DFT results

According to PBEsol, orthorhombic Sn₅Si (Cmc2₁, no. 36) has a density of 4.959 g/cm³, a mean distance to the nearest neighbour of 2.682 Å, a lattice constant a of 4.479 Å, a lattice constant b of 12.49 Å, a lattice constant c of 14.88 Å and a mean distance from Si to its 4 nearest neighbours of 2.640 Å. At the PBEsol level, Ba2SrAu2Zn2As4 (C2/m) shows a density of 7.237 g/cm³, a mean distance to the nearest neighbour of 2.741 Å, a lattice constant a of 33.11 Å, a lattice constant b of 4.422 Å, a lattice constant c of 7.646 Å and a β of the conventional cell of 103.3 °. According to r2SCAN, Lu2Cu2O5 (C2/m) has a density of 8.792 g/cm³, a mean distance to the nearest neighbour of 1.969 Å, a lattice constant a of 12.10 Å, a lattice constant b of 3.875 Å, a lattice constant c of 4.802 Å and a β of the conventional cell of 110.9 °. At the PBEsol level, monoclinic CuNaRbP (P2₁/m, no. 11) shows a density of 3.328 g/cm³, a mean distance to the nearest neighbour of 2.687 Å, a lattice constant a of 6.133 Å, a lattice constant b of 5.260 Å, a lattice constant c of 6.396 Å and a β of the conventional cell of 101.0 °. According to r2SCAN, monoclinic AlAu₃Ag₄Cu (Cm, no. 8) has a density of 12.47 g/cm³, a mean distance to the nearest neighbour of 2.720 Å, a lattice constant a of 11.68 Å, a lattice constant b of 4.118 Å, a lattice constant c of 8.465 Å and a β of the conventional cell of 133.3 °. According to PBEsol, Co3NiPt4 (P1) has a density of 16.30 g/cm³, a mean distance to the nearest neighbour of 2.546 Å, a lattice constant a of 4.597 Å, a lattice constant b of 5.233 Å, a lattice constant c of 5.237 Å and a mean distance from Ni to its 12 nearest neighbours of 2.628 Å. According to HSE06, Cs3RbTl2Cl10 (Pmm2) has a density of 3.414 g/cm³, a mean distance to the nearest neighbour of 2.790 Å, a lattice constant a of 7.888 Å, a lattice constant b of 7.875 Å, a lattice constant c of 9.766 Å and a mean distance from Cs to its 10 nearest neighbours of 3.777 Å. According to r2SCAN, monoclinic Pt₃CuNi₄Co₂ (C2, no. 5) has a density of 13.47 g/cm³, a mean distance to the nearest neighbour of 2.529 Å, a lattice constant a of 4.478 Å, a lattice constant b of 12.97 Å, a lattice constant c of 4.476 Å and a β of the conventional cell of 108.4 °.